First-principles data

[DFT-PBEsol] individual W adatom on Rh(111) in the presence of 0.25 ML of coadsorbed C (remark: the adatom is metastable, as it's lower once it enters or rearranges the surface; the added element's arrangement is assumed): closest C separation at the energetically most favourable adsorption site = 1.96 Å, height h at the preferred adsorption site, above the top atom of the clean surface = 0.91 Å, Bader charge in the most favourable adsorption site = 1.14 e, size of the adatom's Hirshfeld spin moment at its lowest-energy binding site = 0.00 μ_B
[r²SCAN+rVV10] Ge adatom on bare TiC(100): nearest-neighbor C distance at the saddle point of the minimum-barrier hop = 2.00 Å, saddle-point height over the outermost atom of the clean surface, lowest-energy hopping path = 1.87 Å, Bader charge at the saddle point of the lowest-barrier hop = 0.26 e, magnitude of the Hirshfeld atomic spin population N↑ − N↓ of the adatom at the easiest hop's saddle point = 0.28 μ_B